Calculations on Y₂ScAl₃N₆ (Pmmm) with PET-OMat-S (machine-learned potential) yield a highest Γ-point phonon frequency of the simulation cell of 699.3 cm⁻¹.
Calculations on SnSi₃ (P3m1) with PET-OMAD-S (machine-learned potential) yield a highest Γ-point phonon frequency of the simulation cell of 443.1 cm⁻¹ and a ΔE_mix vs. P63/mmc Si and P63/mmc Sn of 126.4 meV atom⁻¹.
Calculations on Mg5AlZn2 (Amm2) with SevenNet-l3i5 (machine-learned potential) yield a highest Γ-point phonon frequency of the simulation cell of 254.7 cm⁻¹.
Calculations on KAlTe₂ (I4/mcm) with PBE+D3(BJ) yield a highest Γ-point phonon frequency of the simulation cell of 338.6 cm⁻¹.
With MACE-MPA-0 (machine-learned potential), we obtain for BaSrBi3Sb3 (P-4m2) a highest Γ-point phonon frequency of the simulation cell of 113.4 cm⁻¹.
Calculations on RbCdBr₃ (Pm3̄m) with MACE-MPA-0 (machine-learned potential) yield a highest Γ-point phonon frequency of the simulation cell of 176.6 cm⁻¹.
With PW91, we obtain for sphalerite-type CdTe a highest Γ-point phonon frequency of the simulation cell of 136.4 cm⁻¹.
With GGA-PBE, we obtain for gahnite (ZnAl₂O₄) a highest Γ-point phonon frequency of the simulation cell of 738.4 cm⁻¹.
With GGA-PBE, we obtain for Si₅Ge₃ (P4̄3m) a highest Γ-point phonon frequency of the simulation cell of 455.8 cm⁻¹.
With PBE+D3, we obtain for CsO3Cl (R3m) a highest Γ-point phonon frequency of the simulation cell of 892.8 cm⁻¹.
Calculations on PbSi₃Ge₄ (P4̄3m) with GGA-PBE yield a highest Γ-point phonon frequency of the simulation cell of 362.9 cm⁻¹ and an excess enthalpy over a mechanical mixture of F4̄3m SiGe and F4̄3m PbGe of 68.24 meV atom⁻¹.
Calculations on TiSn₃O₈ (P3m1) with GGA-PBEsol yield a highest Γ-point phonon frequency of the simulation cell of 970.5 cm⁻¹.